First-principles data

## Sr6Sc2Al4O15 [C2, no. 5]
DFT (r2SCAN) results
remark: signs depend on the cell's orientation
piezoelectric strain constant d14: -0.6 pC/N
piezoelectric strain constant d16: 5.7 pC/N
piezoelectric strain constant d21: 1.9 pC/N
piezoelectric strain constant d22: 1.8 pC/N
piezoelectric strain constant d23: -1.0 pC/N
piezoelectric strain constant d25: -1.3 pC/N